Simulation summary

monoclinic InGaZnO4 (P2/m, #10), N-for-O substitution neighboring a H interstitial, Ga and Zn ordered in rows, charge 0, Cs symmetry, atom: the defect's H, with 1 N as neighbours
functional: r2SCAN
single-atom (Einstein) wavenumber (stiffest axis, with all other atoms held): 3415 cm-1
single-atom (Einstein) wavenumber (middle axis, with all other atoms held): 963 cm-1
single-atom (Einstein) wavenumber (softest axis, with all other atoms held): 914 cm-1

methylated a-SiO2 representing SiOCH, with surface densities of 2.8 nm⁻² for Si-CH3 and 1.4 nm⁻² for OH, reaction O-H* + Si2Cl6 → O-Si(SiCl3)Cl2* + HCl, at a gas pressure of 10 Pa, in a 1.45 nm² simulation cell
functional: transition-state theory on rev-vdW-DF2//r2SCAN+rVV10
remark: this method missed its lab check on sticking probabilities; one patch of a glass that a learned potential made; the slab may have a lower form
Arrhenius activation energy of the reaction from the adsorbed state (250 °C): 0.77 eV
log10 of the rate constant of the reaction from the adsorbed state in s⁻¹ (250 °C): 3.5
log10 of the reverse rate constant in s⁻¹ (250 °C): 1.3
log10 of the reaction probability per collision (250 °C): -9.6

gaseous MgCl(OSiMe3), name: chloro(trimethylsiloxo)magnesium
functional: ωB97X-D3(BJ)
zero-point energy: 3.190 eV

cleavage of chlorine from surface-bound CH3Cl, with CH3 and Cl both staying adsorbed, on C54-TiSi2(111) terminated by silicon
functional: optB88-vdW//rev-vdW-DF2
remark: the same calculation in rev-vdW-DF2 missed its lab check
activation barrier from the adsorbed reactant: 0.87 eV
energy of the transition state relative to the gas-phase reactant: 0.54 eV

amorphous Ga2O3, O atom (bonded to 2 Ga; 3.03 Å from the defect) at an O vacancy holding two H (charge +2; as one H on metal and a hydroxyl; the missing O was bonded to 4 Ga; nearest metals Ga at 1.8 Å, Ga at 2.1 Å, Ga at 2.2 Å, Ga at 2.4 Å and Ga at 3.3 Å)
functional: r2SCAN
remark: not checked against measurements; a learned potential made the glass; without the cell's charged background, about 0.2 eV higher per unit of positive charge; with the core hole its sign may differ
initial-state O 1s binding-energy shift (relative to its element's mean in the defect-free film): -0.53 eV
initial-state O 1s binding-energy shift (relative to the same atom without the defect): -0.06 eV

dissociation step *CH2C(O)CHC(C)O → *CC(O)CHCO + *CH2 on the (0001) facet of Co
functional: rev-vdW-DF2
remark: this method missed its lab check
activation barrier from the adsorbed reactant: 0.98 eV

gas-phase reaction ZrCl3(Me-amd) → ZrCl2(Me-amd) + Cl, Me-amd: N,N'-dimethylacetamidinato
functional: a collision-limit estimate on ωB97M-V//PBE0-D3(BJ)
remark: not checked against measurements
log10 of an upper bound on the high-pressure rate constant in s⁻¹ (200 °C): -34.5
log10 of an upper bound on the high-pressure rate constant in s⁻¹ (300 °C): -25.7
log10 of an upper bound on the high-pressure rate constant in s⁻¹ (400 °C): -19.4

an N dangling bond (backed by three Ga) with added H near the interface of Al2SiO5 on GaN(0001), 1.2 Å into the GaN from interface 2, the N face, (000-1), of GaN against Al2SiO5
functional: HSE06
remark: one site in one model; a lower structure may be missing; not checked against measurements
binding energy (positive if bound) relative to a free H atom (charge 0 before and after): 4.86 eV
binding energy (positive if bound) relative to a free H atom (Fermi level at the VBM of GaN): 4.86 eV
binding energy (positive if bound) relative to a free H atom (Fermi level at mid-gap of GaN): 4.63 eV
binding energy (positive if bound) relative to a free H atom (Fermi level at the CBM of GaN): 3.03 eV

F substituting for one Al atom at a depth of 2.4 Å in Al(111), F moves off-site on relaxation
functional: RPBE on rescaled rev-vdW-DF2 geometries
remark: the same calculation in rev-vdW-DF2 missed its lab check on pure metals; metastable, as the impurity lies lower away from the site
substitution energy (F taken from gaseous HF minus ½ H2, Al returned to solid Al): 0.42 eV
segregation energy (from the like site 4.7 Å deep, negative if this site is favored): -0.15 eV

t-HfO2:Mg (P42/nmc) with 3.12% Mg on the cation sublattice and 1.56% charge-compensating V_O on the O sublattice, epitaxially strained to the (001) plane of the polar phase at -2% biaxial strain, in its own lowest-energy orientation, single Hf31MgO63 SQS
functional: r2SCAN+rVV10
remark: the cell is held, and may deform if free
mean Born effective charge of Mg: 2.25 e
mean Born effective charge of Hf: 5.22 e
mean Born effective charge of O: -2.60 e

the aqueous cleavage of the In-Sb bond of In(OH)2(H2O)-SbH2 (a cluster model of InSb) by H3PO4, 3 further explicit waters, etchant at 1 mol/L, a path on which the metal first binds the new group
functional: ωB97M-V/SMD//B3LYP-D4
remark: this method missed its lab check; includes the metal's uptake of water; the metal may hold too few waters
Gibbs energy of the reactant complex relative to the separated reactants (25 °C): -44.1 kJ/mol
Gibbs energy of the first transition state relative to the separated reactants (In-O forms, 25 °C): -18.5 kJ/mol
Gibbs energy of the first intermediate relative to the separated reactants (with the bond whole and a new group other than water on the metal, 25 °C): -66.2 kJ/mol
Gibbs energy of the second transition state relative to the separated reactants (2 H transfers, 25 °C): 54.9 kJ/mol
Gibbs energy of the second intermediate relative to the separated reactants (with the bond whole and a new group other than water on the metal, 25 °C): 3.2 kJ/mol
Gibbs energy of the third transition state relative to the separated reactants (In-Sb breaks, 25 °C): 12.5 kJ/mol

Ir on Mo's site in free-standing monolayer 2H-MoS2
functional: r2SCAN+rVV10 + SOC
remark: such values missed their lab check
transition level above valence band (+2/+1): -0.36 eV
transition level below conduction band (+2/+1): 2.09 eV
transition level relative to the vacuum level (+2/+1): -6.49 eV
transition level above valence band (+1/0): 0.69 eV
transition level below conduction band (+1/0): 1.04 eV
transition level relative to the vacuum level (+1/0): -5.44 eV

O-precovered Ru(0001) (0.25 ML, hcp sites, 2×2), C atom (in C6H18HfN3; bonded to 3 H and N; one of 6 alike) of the adsorbed product of the step Hf(NMe2)4 → Hf(NMe2)3* + NMe2*, adsorbed at an areal density of 0.99/nm²
functional: PBEsol ΔSCF on r2SCAN+rVV10 geometries
remark: not checked against measurements; the product may have lower forms
core-level C 1s binding-energy shift (relative to C bonded to 3 H and N in gaseous Hf(NMe2)4, after adding the adsorbate-free surface's work function): -0.52 eV

vacancy-compensated Ge-doped Al0.75Sc0.25N in the layered hexagonal phase, kept flat, with 12.5% Ge and 4.17% vacancies per cation site, unstressed, disorder represented by a single Al28Sc12Ge6N48 quasirandom cell
functional: r2SCAN+rVV10
volume per cation site: 21.51 Å³
c/a ratio: 1.264

cubic CoSi (P213, #198), substrate-free layer, 2.41 nm thick, parallel to the (100) plane, 44 atomic layers thick, both Co/Si surface layers 0.87 Å above the subsurface Co/Si layer as cut
functional: RPBE on rescaled r2SCAN geometries
remark: this method missed its lab check on elements' work functions
work function: 4.44 eV

the gas-phase dissociation Rh(EtCp)(CO)2 → Rh(CO)2 + EtCp
functional: ωB97M-V//ωB97X-D3(BJ)
remark: not checked against measurements
bond dissociation energy at 0 K: 3.73 eV